Computed values

| Compound | Symmetry | Method | Remark | Conduction-band effective mass [m0] |
|---|---|---|---|---|
| CaSc2O4 (calcium scandate) | Fd-3m | r2SCAN meta-GGA | - | 0.88 |
| KNaTeCl6 | P312 | DFT-LDA | doubtful | 1.58 |
| IrTeCl | P3m1 | rMGGAC | - | 0.89 |
| Na2ThSnS4 | P2/m | r2SCAN+SOC | - | 0.98 |